Computed values

compound, space group, system, method, remark, p-projected spin magnetization within the atom's PAW sphere [electrons]
monoclinic HfO2, P21/c, "oxygen interstitial (O_i), charge -1, spin 1/2, about C1 symmetry, nucleus: O with 2 O at 2.03 to 2.30 Å and 3 Hf at 2.10 to 2.35 Å, part of the defect and with the most spin", HSE06, this charge is never the stable one, 0.517